Calculated properties

crystal & space group & case & method & remark & result & experimental value \\
\hline
rock-salt strontium oxide & Fm-3m & (110) surface plane, 9.0-Å-thick slab & DFT-LDA & - & electron affinity (EA) 1.67 eV & SrO (Fm-3m): electron affinity = 1 eV \\
tin germanide SnGe$_{9}$ & R3m & neutral Sn-on-Ge antisite (site 3 of 9), periodic cell with 30 atoms & DFT (PBE) & - & density of states within about 0.4 eV of the Fermi energy 0.055 states/eV per atom & - \\
Si$_{5}$C$_{3}$ & Cm & (010) surface plane, 6.4-Å-thick slab & vdW-DF-C09 & - & ionization potential (IP) 4.74 eV & - \\
GeSi$_{4}$ & Cm & - & DFT-LDA & doubtful: the k-points may have missed a band edge, or a crossing of bands & calculated maximum gap around the Fermi energy 0.498 eV; calculated energy gap between occupied and unoccupied states 0.498 eV & Si0.8Ge0.2 (alloy, amorphous): optical gap = 1.62 eV (film, hydrogenated (a-Si1-xGex:H), glow discharge) \\
rutile ruthenium dioxide & - & (100) surface plane, 4.5-Å-thick slab & MACE-MPA-0 (machine-learned potential) & - & surface energy σ 1.32 J/m2 & - \\
AgAuAs$_{2}$O$_{6}$ & C2/c & - & PBE+D4 & doubtful: it includes the strain energy of another functional's geometry & mixing energy relative to AgAsO$_{3}$ and AuAsO$_{3}$ in the C2/c structure 5.499 meV/atom & - \\
scandium indium nitride ScInN$_{2}$ & C2/m & (010) surface plane, 4.8-Å-thick slab & r2SCAN meta-GGA & - & mean nearest-neighbour distance 2.183 Å; film thickness t from the outermost nuclear positions 3.330 Å; minimum interatomic distance 2.047 Å & - \\
PbBi & Fm-3m & - & PET-OMAD-S (machine-learned potential) & - & ΔE$_{f}$ 0.08 eV/atom & - \\